When In5N3As2 in I4/mmm is calculated with OFR2, the density of states within about 0.2 eV of the Fermi level is 0.438 states/eV per atom.